Calculated properties

Compound; System; Method; Remark; Result
single Ga atom on freestanding 1H-MoS2 monolayer with two adjacent S column vacancies (four S atoms missing); where it lands; r2SCAN+rVV10; this method missed its lab check; out-of-plane distance from the center plane of the sheet 2.80 Å
amorphous LaAlO3; reaction La-O + NH3 → La-NH2 + H-O of one molecule with one La-O bond, at one 2.37 Å bond picked for a low product, with the attacked La bonded to 6 O, and the leaving O to 4 La at angles of 96°, 115° and 138° to the bond, before the molecule comes; r2SCAN+rVV10; a learned potential made the glass; "partial charge of the attacked lanthanum from Bader analysis 2.11 e; Bader charge of the leaving oxygen -1.38 e"